Simulation summary

Q: What does r2SCAN+rVV10 give for zirconium mononitride (ZrN) [P6₃/mmc] (remark: doubtful: it includes the strain energy of another functional's geometry)?
A: The formation energy per atom is -2.0 eV per atom.
When ZrN (Fm-3m) is measured, the formation enthalpy is -365.3 kJ/mol (298.15 K).

Q: What does WC give for rock-salt boron monoarsenide?
A: The formation energy per atom is 0.8 eV per atom.

Task: estimate the PET-OMAD-S (machine-learned potential) result for PtAg3Sn4 [P2/m].
Answer: formation energy per atom -0.1 eV per atom

Q: What does DFT (LDA) give for cubic perovskite caesium cadmium fluoride [Pm-3m]?
A: The formation energy per atom is -2.6 eV per atom.

Q: What does DFT-PBEsol give for HfTaZrN3 [P3m1]?
A: The formation energy per atom is -1.7 eV per atom.

Q: What does DFT (LDA) give for ordered Sc₀.₅In₀.₂₅Al₀.₂₅N [Pmmm]?
A: The formation energy per atom is -1.5 eV per atom.

Q: What does rVV10 give for Pd1 Pt1 Zn2 [P4/mmm] (remark: doubtful: it includes the strain energy of another functional's geometry)?
A: The formation energy per atom is -0.5 eV per atom.

Task: estimate the vdW-DF-cx result for Cs1 Cu1 Mo1 S4 [F-43m] (remark: doubtful: it includes the strain energy of another functional's geometry).
Answer: formation energy per atom -0.6 eV per atom